{"formula": "La3Rh2In3", "sg": "#157", "case": "Hg-for-In substitution, 1 in 9", "xc": "DFT (PBEsol)", "electronic density of states near the Fermi level (within about 0.4 eV) [states/eV per atom]": 0.727}
{"formula": "CaScCu2Ge2", "sg": "#164", "case": "(11-20) facet, 4.2 Å film", "xc": "DFT (r2SCAN)", "mean nearest-neighbor separation [angstrom]": 2.552, "vertical distance between the film's topmost and bottommost nuclei [angstrom]": 2.257, "shortest interatomic contact [angstrom]": 2.452}
{"formula": "Cd4TeSe2S", "sg": "Cm", "xc": "hybrid DFT (HSE06)", "hole effective mass (harmonic mean over directions) [m0]": 0.335, "E_mix (ref. Cd2SeS and Cd2TeSe, both Pmc21) [meV atom⁻¹]": 14.43}
{"formula": "Ni2CuAl4", "sg": "R3m", "xc": "EAM (force field)", "remark": "doubtful: it relaxed to a cell whose proportions differ from the given one's by over 8%", "bulk modulus B_0 [GPa]": 83}
{"formula": "CdI2-type SiS2", "sg": "#164", "case": "Br-for-S substitution, 1 in 36", "xc": "PET-MAD-S 1.6+D3(BJ) (machine-learned potential)", "substitution energy [eV]": 0.00}
{"formula": "Pd7SnSb2", "sg": "#69", "case": "Cd-for-Sb substitution, 1 in 6", "xc": "r2SCAN+SOC", "electronic density of states near the Fermi level (within about 0.4 eV) [states/eV per atom]": 0.324}
{"formula": "Mg2Cd3Te5", "sg": "#5", "case": "(100) facet, 5.1 Å film", "xc": "DFT (PBEsol)", "EA [eV]": 4.00}
{"formula": "InAlN2", "sg": "#160", "case": "C-for-N substitution (next to 1 Al and 3 In), 1 in 16", "xc": "DFT (r2SCAN)", "substitution energy [eV]": 3.61}
{"formula": "CaSnSe2", "sg": "#123", "xc": "hybrid DFT (HSE06)", "remark": "doubtful", "E_mix (ref. SnSe and CaSe, both Fm-3m) [meV atom⁻¹]": 0.757}
{"formula": "N2S3Cl2", "sg": "#4", "case": "atomically thin sheet, 2 layers", "xc": "HSE03", "remark": "doubtful", "ionisation energy [eV]": 6.45}
{"formula": "HfTiB4", "sg": "I-4m2", "case": "(100) surface, 6.4 Å film", "xc": "DFT (LDA)", "WF [eV]": 4.79}
{"formula": "Mg4LaIr2", "sg": "#136", "case": "(100) facet, 8.4 Å film", "xc": "hybrid DFT (HSE06)", "WF [eV]": 3.62}
{"formula": "Ag3Zn4Al4", "sg": "#2", "case": "neutral H interstitial, 33-atom cell", "xc": "optB88-vdW", "electronic density of states near the Fermi level (within about 0.4 eV) [states/eV per atom]": 0.290}
{"formula": "Ga8S8TeSe3", "sg": "#25", "xc": "DFT (PBEsol)", "m_e* [m0]": 0.43}
{"formula": "CsCeS2", "sg": "#166", "xc": "SCAN+rVV10", "largest local magnetic moment (spin contribution) [μ_B]": 0.921}
{"formula": "Cs2In2As2O", "sg": "#12", "case": "S-for-As substitution, 1 in 8", "xc": "PET-MAD-S 1.6 (machine-learned potential)", "substitution energy [eV]": -0.73}